First-principles data

At the HSE06 hybrid DFT level, the (1 1 0) surface of wolframite-type TaScO<sub>4</sub> (film 11.0 angstroms in thickness) shows a calculated E<sub>g</sub> (direct) of 4.912 eV. According to HSE06 hybrid DFT, the (11-20) surface of Sn<sub>2</sub>CaTe<sub>3</sub> (P-3m1) (film 8.9 angstroms in thickness) has a calculated E<sub>g</sub> (direct) of 1.807 eV.